Q: What does HSE06 give for a nitrogen-for-carbon substitution in CGe6Si3 (I-4m2, #119) (1 in 5)?
A: The substitutional energy is -0.13 eV.

Q: What does PBEsol give for Sb substituting for Y in tetragonal YNbO4 (I41/a) (1 in 8) (remark: doubtful: the cell's symmetry or starting geometry may have kept it from a lower structure)?
A: The substitutional energy is 7.09 eV.